Crystal & Symmetry & Method & Volume [Å³ per atom] \\
\hline
monoclinic ThNiGe3 & P2/m & DFT (r2SCAN) & 18.9 \\